non-crystalline InGaZnO4, O atom (bonded to 1 Ga and 2 Zn; 2.93 Å from the defect) at interstitial H (charge -1; as H on metal; nearest metals Zn at 1.7 Å, Zn at 1.7 Å, In at 2.6 Å, Ga at 3.3 Å and Zn at 3.3 Å) by r2SCAN meta-GGA (remark: such values missed their lab check; a learned potential made the glass; usually not the lowest form at this charge) -> C_Q(¹⁷O) 4.75 MHz, EFG asymmetry parameter η 0.28
gaseous SiCl3(NCO), name: trichloro(isocyanato)silane by ωB97M-V//ωB97X-D3(BJ) (remark: not checked against measurements) -> first vertical ionization energy 11.60 eV, adiabatic IE 11.15 eV, adiabatic electron affinity (AEA) 0.66 eV, anion vertical detachment energy 2.87 eV